Computed values

WHCl3⁻ formation by electron attachment to gas-phase WH2Cl3 with loss of a neutral hydrogen atom by ωB97M-V//ωB97X-D3(BJ) (remark: not checked against measurements; a structure keeps a stray imaginary mode) -> thermochemical threshold energy at 0 K 0.19 eV
SiI2OC(CH3)(CHC(CH3)(O))* → SiIOC(CH3)(CHC(CH3)(O))* + I* on Si-terminated NiSi2(111) by RPBE//rev-vdW-DF2 (remark: not checked against measurements) -> reaction energy (each species adsorbed separately) -0.28 eV
amorphous SiCN:H dielectric whose H atomic fraction is 39% (represented by Si36N22C28H54), one H2 molecule, site of lowest insertion energy in one supercell, nearest atom of the unperturbed glass 2.4 Å from its center, tightest contact H–H 2.39 Å by r2SCAN on r2SCAN+rVV10 geometries (remark: not checked against measurements; the glass is a bond-switching model) -> solution energy (from the free gas, negative if bound) -0.03 eV
SiH2Cl2* on Mo(321) by detailed balance with unit sticking on r2SCAN+rVV10//rev-vdW-DF2 (remark: the same calculation in rev-vdW-DF2 missed its lab check on binding energies; some starts fell apart, so it may be short-lived) -> log10 of the desorption rate constant in s⁻¹ (200 °C) 6.3, log10 of the desorption rate constant in s⁻¹ (300 °C) 7.9, log10 of the desorption rate constant in s⁻¹ (400 °C) 9.1
AlOF in the amorphous phase, reaction Al(CH3)* + F* + CH4(g) → Al(CH3)2* + HF(g) at a top Al atom (originally bonded to 4 F and 2 O), 1.39 nm² supercell with the surface rebuilt by rev-vdW-DF2//r2SCAN+rVV10 (remark: not checked against measurements; a state may be metastable; one site of one small amorphous model) -> reaction energy of the ligand's uptake 2.88 eV
gas-phase reaction Rh(allyl)(CO)2 + H2 → RhH(CO)2 + propene by ωB97M-V//PBE0-D3(BJ) (remark: not checked against measurements) -> reaction enthalpy at 298 K 99.4 kJ/mol, Gibbs energy of reaction at 298 K and 1 bar 77 kJ/mol, Gibbs energy of reaction at 500 K and 1 bar 62 kJ/mol, Gibbs energy of reaction at 700 K and 1 bar 48 kJ/mol
amorphous SiO2 with 4.1×10¹⁴ OH/cm², reaction O-H* + Ru(dmpd)2 → O-Ru(dmpd)* + Hdmpd (Ru(dmpd)2 = bis(2,4-dimethylpentadienyl)ruthenium) at a full inhibitor layer of bis(dimethylamino)dimethylsilane (bound by SiMe2(NMe2)2 + H* → SiC4H12N* + C2H7N; 2.1 per nm²), less one molecule per cell,, 1.45 nm² surface unit cell, gas-phase pressure of 10 Pa by transition-state theory on r2SCAN+rVV10 (remark: not checked against measurements; one patch of a glass that a learned potential made; the reference layer relaxed to a lower form; the slab has a lower form; with estimated vibrations) -> log10 of the net rate per site in s⁻¹, ignoring competing reactions (150 °C) -7.6, log10 of the net rate per site in s⁻¹, ignoring competing reactions (250 °C) -6.2, log10 of the net rate per site in s⁻¹, ignoring competing reactions (350 °C) -5.4
cobalt monosilicide (P213, cubic), randomly placed Co atoms on Si sites, defect site fraction 12.0/100 overall, 24% on Si sites, spin-polarized with FM initial guess by LDA on PBEsol geometries -> density of states at the Fermi level 0.92 states/(eV atom)
gas-phase reaction P(tBu)3 → P(tBu)2 + tBu by a collision-limit estimate on r2SCAN-D4//PBE0-D3(BJ) (remark: not checked against measurements) -> log10 of an upper bound on the high-pressure rate constant in s⁻¹ (200 °C) 1.7, log10 of an upper bound on the high-pressure rate constant in s⁻¹ (300 °C) 5.1, log10 of an upper bound on the high-pressure rate constant in s⁻¹ (400 °C) 7.6
ZnPd5P (P4/mmm, tetragonal), J ∥ [1-10] on (111), single crystal, Fuchs-Sondheimer-type diffuse surfaces with p = 0 by r2SCAN + a Boltzmann size-effect model (remark: not checked against measurements; its bulk resistivity comes from a calculation that missed its lab check) -> thin-film resistivity at 295 K (5 nm thick) 34.3 μΩ cm, thin-film resistivity at 295 K (10 nm thick) 23.8 μΩ cm, thin-film resistivity at 295 K (20 nm thick) 18.2 μΩ cm
bare C54-TiSi2(001), N atom (bonded to 2 Si and 2 Ti of the surface) of reacted NO (split into N (on Si and Ti) and O (on Si and Ti)), coverage 0.64 per nm² by r2SCAN+rVV10 (remark: the thin slab distorts; the surface is metastable, as it has a lower form; other products may be lower) -> shortest bond length N-Si (to the surface) 1.73 Å, longest bond length N-Si (to the surface) 1.75 Å, shortest bond length N-Ti (to the surface) 2.31 Å, longest bond length N-Ti (to the surface) 2.46 Å, height above the adsorbate-free surface's top heavy atom 0.8 Å
RP Sr2SnO4, P42/ncm space group, no applied stress, a ≤ b in the frame of the ideal RP cell by r2SCAN+rVV10 (remark: this method missed its lab check) -> soft-mode frequency along a 142 cm-1, soft-mode frequency along b 142 cm-1, soft-mode frequency along c 186 cm-1, soft-mode share of the ionic permittivity along a 0.31, soft-mode share of the ionic permittivity along b 0.31, soft-mode share of the ionic permittivity along c 0.43
diamond-cubic germanium (Fd-3m, cubic), substitutional C next to an O interstitial defect, defect charge 0, lattice constants taken from experiment by r²SCAN (remark: such values missed their lab check; one k-point can split like atoms by about 0.3 eV) -> initial-state Ge 2p binding-energy shift from the perfect crystal (one atom 3.5 Å from the defect's centre, the lower in value of 2 sorts there) -0.02 eV, initial-state Ge 2p binding-energy shift from the perfect crystal (one atom 3.5 Å from the defect's centre, the higher in value of 2 sorts there) 0.09 eV, initial-state Ge 2p binding-energy shift from the perfect crystal (mean over 2 atoms 3.9 Å from the defect's centre) -0.21 eV, initial-state Ge 2p binding-energy shift from the perfect crystal (mean over 2 atoms 4.6 Å from the defect's centre) 0.02 eV, initial-state Ge 2p binding-energy shift from the perfect crystal (one atom 5.1 Å from the defect's centre) -0.06 eV, initial-state Ge 2p binding-energy shift from the perfect crystal (mean over 2 atoms 6.1 Å from the defect's centre) -0.11 eV
Sc/Nb co-substituted Pca2₁ HfO2 (Sc on 3.12% of cation sites, Nb on 3.12% of cation sites), zero external stress, single Hf30ScNbO64 SQS cell, concerted ferroelectric switching by O migration across the cation layers via Pbcm by r²SCAN (remark: not checked against measurements) -> switching barrier 177.7 meV per formula unit, energy of the reversed state relative to the start, with the dopants left in place -0.1 meV per formula unit, spontaneous polarization (half the charge switched along c) 69.4 μC/cm²
H at an interstitial site in amorphous In-Ga oxide (In:Ga = 1:2 at. ratio) by r²SCAN (remark: a learned potential made the glass; not checked against measurements; the RPA puts such levels lower in energy) -> standard deviation over sites of the transition level (+1/-1, counting only the hydride at -1) 0.19 eV
copper (110) surface, bare before adsorption, with 11.2 × 10¹⁴ Br atoms/cm² adsorbed, 0.72 nm² surface cell by r2SCAN+rVV10 (remark: a rebuilt layer, which a real surface needn't reach) -> mean Bader charge (added Br bonded to 2 Cu) -0.45 e, mean Br-Cu bond length (added Br bonded to 2 Cu) 2.355 Å
monoclinic hafnium dioxide, Fe interstitial defect, charge +3, spin 3/2, about Ci symmetry, nucleus: Hf with 7 O at 2.04 to 2.29 Å, 3.8 Å from the atom with the most spin, mean of 2 alike by PBEsol on HSE06 geometries (remark: hardly checked against measurements for such a metal; the isotropic part lacks core polarization) -> isotropic ¹⁷⁷Hf hyperfine coupling a 1.45 MHz, axial ¹⁷⁷Hf hyperfine coupling b (A∥ = a + 2b) 0.24 MHz
the gas-phase ion-pair formation e⁻ + ZnH(OSiMe3) → Zn(OSiMe3)⁺ (rearranged) + H⁻ + e⁻ by ωB97M-V//ωB97X-D3(BJ) (remark: not checked against measurements) -> thermochemical threshold energy at 0 K 8.78 eV
H-terminated Si(110), reaction H* + H* → H2(g) (recombinative desorption) at two top atoms that surface each other across a trough (Si-H and Si-H), 1.25 nm² surface cell by r2SCAN+rVV10 -> H-H distance at the transition state (a bond that the reaction forms) 0.77 Å, Si-H distance at the transition state (a bond that the reaction breaks, shorter of two) 2.50 Å, Si-H distance at the transition state (a bond that the reaction breaks, longer of two) 2.50 Å, lower bound on the transition state's imaginary frequency 264 cm-1
dissociation of TaF3Cl2 into TaF2Cl2 and F in the gas phase by r2SCAN-D4//ωB97X-D3(BJ) (remark: not checked against measurements) -> bond dissociation energy at 0 K 5.85 eV
amorphous multicomponent oxide with In, Ga and Zn cations in a mole ratio of 5:1:6, Zn atom (neighbours O at 1.94, 1.97, 1.97 and 2.10 Å; nearest metal In at 3.05 Å; 2.45 Å from the defect) at interstitial H (charge +1; as a hydroxyl; nearest metals Zn at 2.3 Å, Zn at 2.5 Å, In at 2.5 Å, In at 2.7 Å and In at 2.9 Å) by LAK ΔSCF on r2SCAN geometries (remark: not checked against measurements; a learned potential made the glass; without the cell's charged background, about 0.2 eV higher per unit of positive charge) -> core-level Zn 2p binding-energy shift (relative to its element's mean in the defect-free film) 0.61 eV
gaseous NiH(OH)Cl2 by ωB97M-V//ωB97X-D3(BJ) (remark: spin-contaminated; a species has a lower, rearranged form) -> energy of the triplet relative to the singlet 1.8 kJ/mol
carbon-depositing step CHC* → CH* + C* on mixed aluminum/nickel-terminated NiAl(110) by optB88-vdW//rev-vdW-DF2 (remark: not checked against measurements) -> reaction energy (each species adsorbed separately) 0.31 eV
a Si dangling bond (backed by two Si and one O) near the interface of HfO2/nitrided SiO2 on Si(001), 0.4 Å into the Si from interface 4, the lower (001) face of Si against SiO2, total charge 0, reaction: Si• + H2 → Si-H + H by r²SCAN (remark: one path at one site in one model; the released atom ends up bonded, not free; more than one step, with one saddle converged; the same calculation in HSE06 missed its lab check) -> energy of the transition state relative to the neutral dangling bond alone and H2 in the gas 0.93 eV
non-crystalline In2O3, O atom (neighbours In at 2.02 Å (which has 4 O), In at 2.06 Å (6 O), In at 2.10 Å (5 O); 2.45 Å from the defect) at an O vacancy holding one H (charge +1; as H on metal; the missing O was bonded to 4 In; nearest metals In at 2.0 Å, In at 2.5 Å, In at 2.6 Å, In at 3.0 Å and In at 3.7 Å) by HSE06 ΔSCF on r2SCAN geometries (remark: not checked against measurements; a learned potential made the glass; without the cell's charged background, about 0.2 eV higher per unit of positive charge) -> core-level O 1s binding-energy shift (relative to its element's mean in the defect-free film) 0.37 eV
pair of neutral Ge and W atoms in vacuum, classical trajectories on the repulsive branch of the lowest potential curve found, at the stated c.m. energy by scalar-relativistic LDA (remark: not checked against measurements) -> momentum-transfer cross section (at 100 eV) 4.53 Å², momentum-transfer cross section (at 300 eV) 2.92 Å², momentum-transfer cross section (at 1000 eV) 1.66 Å², momentum-transfer cross section (at 3000 eV) 0.937 Å²
As dangling bond (backed by three Ga) near the interface of HfO2 on GaAs(110), 1.1 Å into the GaAs from interface 2, the lower (110) face of GaAs against HfO2, Fermi level at the VBM of GaAs, against H2 molecules by HSE (remark: one site in one model; not checked against measurements) -> formation energy from the H-passivated site (charge +1) 1.33 eV, formation energy from the H-passivated site (charge 0) 0.74 eV, formation energy from the H-passivated site (charge -1) 0.86 eV
Zr impurity replacing Hf at the 180° DW on (100) in the polar o-phase (Pca2_1) of HfO2, unflipped tetragonal distortion, zero polar-layer shift across the wall, q = 0, defect at x = 0.5, y = 0, z = 0.5 of the nonpolar parent cell, areal density 1/(51 Å²) on the wall, wall migration with oxygen remaining in the same tetrahedral hole by r2SCAN on r2SCAN+rVV10 geometries (remark: not checked against measurements; the fixed cell favours places midway through a step; depends on the cell's width) -> barrier for the wall to step through the defect (easier direction) 0.300 eV, barrier for the wall to step through the defect (harder direction) 0.301 eV, highest overall climb for the wall to pass the defect (easier direction) 0.325 eV, highest overall climb for the wall to pass the defect (harder direction) 0.325 eV
amorphous multicomponent oxide with In, Ga and Zn cations in a mole ratio of 2:3:1, O atom (bonded to 1 In, 1 Ga and 1 Zn; 3.53 Å from the defect) at an O vacancy holding two H (charge +2; as one H on metal and a hydroxyl; the missing O was bonded to 2 In, 1 Ga and 1 Zn; nearest metals Ga at 1.8 Å, In at 2.2 Å, Zn at 2.5 Å, In at 2.5 Å and In at 3.6 Å) by r²SCAN (remark: not checked against measurements; a learned potential made the glass; without the cell's charged background, about 0.2 eV higher per unit of positive charge; with the core hole its sign may differ) -> initial-state O 1s binding-energy shift (relative to its element's mean in the defect-free film) 0.32 eV, initial-state O 1s binding-energy shift (relative to the same atom without the defect) 0.15 eV
GeH(SiH3)(OH)-H + CH3CO3H reaction in water (Ge-H bond oxidation, SiGe cluster model), +3 explicit H2O, 1 M etchant, 1-step oxidation by ωB97M-V/C-PCM//B3LYP-D4 (remark: this method missed its lab check) -> Gibbs energy of the reactant complex relative to the separated reactants (25 °C) 25.7 kJ/mol, Gibbs energy of the product complex relative to the separated reactants (25 °C) -358.3 kJ/mol
amorphous Al2O3 with 7.2×10¹⁴ OH/cm², reaction OH* + EtOH → OEt* + H2O (EtOH = ethanol), 1.11 nm² supercell by r2SCAN+rVV10 (remark: not checked against measurements; one patch of a glass that a learned potential made; the slab has a lower form) -> reaction energy (from the separated reactants to the adsorbed products) -0.56 eV, reaction energy (from the separated reactants to the separated products) -0.05 eV, desorption energy of the gaseous product 0.51 eV
H3PO4-assisted reaction of H2O with SiH(SiH3)2-H (Si cluster model) that breaks the Si–H bond in aqueous solution, 3 additional explicit water molecules, 1 M etchant, direct pathway without adduct formation by ωB97M-V/C-PCM//B3LYP-D4 (remark: this method missed its lab check) -> Gibbs energy barrier at 25 °C (largest rise from the reactants or any minimum reached first) 142.9 kJ/mol, log10 of the Eyring rate per bond in s⁻¹ (25 °C, 1 mol/L of etchant) -12.2